DFT results

GGA-PBEsol run on InSe, sheet, two layers, turned 180°, Se over Se finished: electron affinity = 4.40 eV
PBE+D3 run on InPN2, sheet, two layers, parallel, N over N finished: density of states within about 0.2 eV of the Fermi level = 0.213 states/eV per atom
MACE-MPA-0+D3(BJ) (machine-learned potential) run on SnHfLaKO₆ (P4/mmm), superlattice with a 2 + 2 repeat finished: elastic constant C44 = 75.25 GPa, Poisson's ratio (Hill average) = 0.272, longitudinal speed of sound in a polycrystal = 6.390 km/s, transverse speed of sound in a polycrystal = 3.576 km/s, elastic Debye temperature = 495.5 K
GGA-PBEsol run on NaLiTeSe (P3m1), 2 + 2 superlattice finished: highest zone-centre vibration of the computed cell = 245.1 cm⁻¹